Computed values

| compound | space group | system | theory | remark | optical dielectric constant ε<sub>∞</sub> with the gap opened to match HSE06 | static permittivity ε<sub>s</sub> (HSE06-corrected band gap) |
|---|---|---|---|---|---|---|
| CaAl2Si2-type BaMg<sub>2</sub>As<sub>2</sub> | - | carriers: holes | PBEsol, with the gap widened to HSE06's | - | 8.6 | 16.8 |
| TmTh<sub>2</sub>Pt<sub>2</sub>AgSn<sub>3</sub> | P3m1 | carriers: holes | PBEsol, with the gap widened to HSE06's | 4f levels left out | 25.7 | 27.8 |
| SnSe2 | R-3m | carriers: electrons | PBEsol, with the gap widened to HSE06's | - | 8.5 | 15.9 |
| CdBe5Se6 | R3 | - | PBEsol, with the gap widened to HSE06's | - | 5.6 | 7.8 |
| ZnSe | P4/nmm | carriers: both | PBEsol, with the gap widened to HSE06's | - | 6.4 | 12.2 |
| AgI | P63mc | - | PBEsol, with the gap widened to HSE06's | - | 4.9 | 8.5 |
| WMo<sub>2</sub>Se<sub>2</sub>S<sub>4</sub> | Cmcm | - | PBEsol, with the gap widened to HSE06's | - | 11.7 | 11.9 |
| BAs | P6<sub>3</sub>mc | carriers: holes | PBEsol, with the gap widened to HSE06's | - | 9.0 | 9.1 |
| LiAlC | Pnma | carriers: electrons | PBEsol, with the gap widened to HSE06's | - | 6.6 | 12.3 |
| CdI2-type SiS<sub>2</sub> | P-3m1 | carriers: electrons | PBEsol, with the gap widened to HSE06's | - | 6.5 | 10.4 |
| Na<sub>2</sub>PtH<sub>4</sub> | I4/mmm | carriers: electrons | PBEsol, with the gap widened to HSE06's | - | 3.3 | 6.5 |
| 3R-MoS<sub>2</sub> | - | carriers: holes | PBEsol, with the gap widened to HSE06's | - | 11.7 | 11.9 |
| LiTaCoGa | F-43m | carriers: electrons | PBEsol, with the gap widened to HSE06's | - | 19.7 | 33.8 |
| AlSb | - | carriers: electrons | PBEsol, with the gap widened to HSE06's | - | 10.6 | 11.9 |
| BaSe<sub>2</sub> | C2/c | - | PBEsol, with the gap widened to HSE06's | - | 6.4 | 11.4 |
| 2H-SiC | - | carriers: both | PBEsol, with the gap widened to HSE06's | - | 6.4 | 9.9 |
| TiO<sub>2</sub> | Pmmn | carriers: both | PBEsol, with the gap widened to HSE06's | - | 4.7 | 28.4 |
| HgZn<sub>3</sub>S<sub>4</sub> | P-43m | carriers: electrons | PBEsol, with the gap widened to HSE06's | - | 5.8 | 10.1 |
| LiAl<sub>3</sub>SiAs<sub>2</sub> | P3m1 | carriers: holes | PBEsol, with the gap widened to HSE06's | - | 10.4 | 12.9 |
| NaHoTe2 | R-3m | carriers: electrons | PBEsol, with the gap widened to HSE06's | 4f levels left out | 7.2 | 18.2 |
| InTe | P6<sub>3</sub>/mmc | carriers: holes | PBEsol, with the gap widened to HSE06's | - | 7.6 | 9.8 |
| Sc<sub>4</sub>C<sub>3</sub> | I-43d | - | PBEsol, with the gap widened to HSE06's | - | 16.6 | 57.5 |
| WSeS | P-3m1 | - | PBEsol, with the gap widened to HSE06's | - | 11.5 | 11.6 |
| BaO | P6<sub>3</sub>/mmc | carriers: electrons | PBEsol, with the gap widened to HSE06's | - | 3.3 | 38.0 |
| SrZnOTe | P3m1 | carriers: holes | PBEsol, with the gap widened to HSE06's | - | 5.7 | 13.4 |
| CuBTe<sub>2</sub> | I-42d | carriers: holes | PBEsol, with the gap widened to HSE06's | - | 10.7 | 10.9 |
| HgCd<sub>2</sub>BeTe<sub>4</sub> | Pmm2 | carriers: holes | PBEsol, with the gap widened to HSE06's | - | 8.3 | 12.1 |
| BaSrHgSn | P4/nmm | carriers: holes | PBEsol, with the gap widened to HSE06's | - | 41.2 | 64.3 |
| InAl<sub>3</sub>Sb<sub>4</sub> | P-43m | - | PBEsol, with the gap widened to HSE06's | - | 11.1 | 12.6 |
| 3R-MoSe<sub>2</sub> | R3m | carriers: electrons | PBEsol, with the gap widened to HSE06's | - | 12.0 | 12.4 |
| Cu2AuNbTe4 | P-42m | carriers: holes | PBEsol, with the gap widened to HSE06's | - | 9.6 | 10.2 |
| TlAgI<sub>2</sub> | I4/mcm | carriers: electrons | PBEsol, with the gap widened to HSE06's | - | 6.2 | 23.5 |